Computed values

Task: estimate the GGA-PBEsol result for Na2YScTe4 (P2/m).
Answer: bulk modulus 34 GPa

Q: What does GGA-PBEsol give for trigonal Co2Al3 (P-3m1, #164)?
A: The volume is 13.3 Å³/atom.

Task: estimate the rev-vdW-DF2 result for tetragonal MgInN (P4/nmm, #129).
Answer: density of states within about 0.2 eV of the Fermi level 0.589 states/eV per atom

Q: What does rVV10 give for CdI2-type nickel dioxide (+3% strain applied along the [0001] axis) (remark: doubtful: it relaxed to a cell whose proportions differ from the given one's by over 8%)?
A: The hole mass (harmonic mean over directions) is 3.412 m_e, the energy relative to the unstrained cell is 1.134 meV/atom and the uniaxial stress, positive in tension is 1.127 GPa.

Q: What does PBEsol+DMFT give for Fe2Co3 (P3m1)?
A: The largest lasting moment of a d shell in the paramagnet is 1.279 μB, the largest instantaneous moment of a d shell is 2.184 μB and the mass enhancement of the quasiparticles is 2.201.

Q: What does r2SCAN meta-GGA give for tetragonal MnCo2Tl3 (P4/mmm, #123) (remark: doubtful)?
A: The volume is 18.2 Å³/atom.

Task: estimate the r2SCAN meta-GGA result for orthorhombic Sc2MnCuSi4 (Amm2, #38) (-2.4% (001) biaxial strain).
Answer: density of states within about 0.2 eV of the Fermi level 0.503 states/eV per atom, energy relative to the unstrained cell 18.75 meV/atom and mean in-plane stress, positive in tension -8.717 GPa

Task: estimate the HSE12s result for Pd3Ni3GeSi5 (P4mm).
Answer: volume 12.9 Å³/atom

Task: estimate the r2SCAN meta-GGA result for orthorhombic NbMoIr2Co4 (Amm2, #38).
Answer: formation energy -0.17 eV/atom

Q: What does PET-MAD-S 1.6 (machine-learned potential) give for rhombohedral Ca4As2BrI (R-3m, #166)?
A: The formation energy is -1.78 eV/atom.

Task: estimate the GGA-PBEsol result for tetragonal Mg4PtCu3 (P4/mmm, #123).
Answer: bulk modulus 89 GPa

Task: estimate the rigid-ion Morse (force field) result for orthorhombic TiGeO4 (Cmmm, #65) (keeping the SnGeO4 lattice).
Answer: bulk modulus 179 GPa